First-principles data

According to PET-OMAD-S (machine-learned potential), Ag3Al4 [I4/mmm, #139] has a lowest optical phonon at the zone centre (negative if imaginary) of 58.51 cm⁻¹.